First-principles data

crystal & symmetry & case & method & remark & calculated band gap [eV] \\
\hline
CuTl$_3$P$_2$Te$_2$ & P$\bar{4}$m2, No. 115 & using the CuIn$_3$P$_2$Te$_2$ cell parameters & HSE06 & doubtful: the k-points may have missed a band edge, or a crossing of bands & 0.15 \\